Calculated properties

According to MACE-MPA-0 (machine-learned potential), a sheet of WMoS4 (-1% uniaxial strain along a shortest lattice vector) has a strain energy of 1.411 meV/atom and a uniaxial stress (tension positive) of -1.532 N/m.

At the PBEsol level, Ag$_{2}$CuAl (I$\bar{4}$m2) shows an E$_{f}$ of -0.1 eV per atom.

According to PBE, SnSi$_{6}$C$_{7}$ (R3m) has a calculated E$_{g}$ of 0.8 eV.

At the LDA level, ZrVN$_{2}$ (R$\bar{3}$m) (remark: doubtful: it includes the strain energy of another functional's geometry) shows an E$_{f}$ of -1.7 eV per atom.

According to PET-OMat-S (machine-learned potential), TiMn$_{3}$O$_{6}$ (R3) has an incompressibility of 150 GPa.

At the HSE06 level, CaVAsO$_{6}$ (Cm) shows a calculated smallest direct gap of 3.925 eV.

At the HSE06@PBE level, K2TaSbO6 (Fm-3m) shows a calculated smallest direct gap of 4.151 eV.

According to PBE, FePt (Pm-3m) (remark: not the ground state) has a calculated E$_{g}$ of 0.0 eV. Experiment gives FePt (P4/mmm) a band gap of 0 eV (metallic, no gap).

At the PBE level, a sheet of ReNbS2Te2 (+3.6% biaxial strain in its plane) (remark: doubtful) shows an electron affinity of 3.9 eV.

At the PBE level, CdZnNbVO7 (P1) (-2% biaxial strain in the (001) plane) shows a cell length a of 5.256 angstrom, a b-axis lattice constant of 5.321 angstrom, a c lattice constant of 6.007 angstrom, a density ρ of 4.580 g cm⁻³, a mean nearest-neighbour distance of 1.822 angstrom and a shortest center-to-vertex distance in the Nb coordination polyhedron of 1.849 angstrom.

According to PBE, LaBiFe$_{2}$O$_{6}$ (R3) (remark: doubtful) has a harmonic mean of the directional hole effective masses of 2.838 m_0.

At the PET-OMAD-S (machine-learned potential) level, MoGaAs (I4mm) shows a stiffness matrix element C44 of 122.4 GPa, a Poisson's ratio (Hill) of 0.188, a polycrystalline P-wave velocity of 6.009 km s⁻¹, a transverse wave speed c$_{T}$ in a polycrystalline solid of 3.727 km s⁻¹ and a Debye temperature from elastic wave velocities of 496.9 K.

At the LDA level, NbIr$_{3}$ (Pm$\bar{3}$m) (at 7.5 GPa) shows a density of states within about 0.2 eV of the Fermi energy of 0.375 states/eV per atom and an avg. Fermi velocity v$_{F}$ of 6.405 10⁵ m/s.

At the BLYP level, Ag$_{2}$GaVTe$_{4}$ (I$\bar{4}$) (+2% uniaxial strain along [001]) shows an atomic volume of 34 Å3/atom.

According to PBE, ErHo2FeB7 (Cmcm) has an atomic volume of 11 Å3/atom.

According to r2SCAN+rVV10, cadmium monoxide (P3$_{1}$21) (on the lattice of HgO) (remark: doubtful) has a density of states within about 0.4 eV of the Fermi energy of 0.027 states/eV per atom.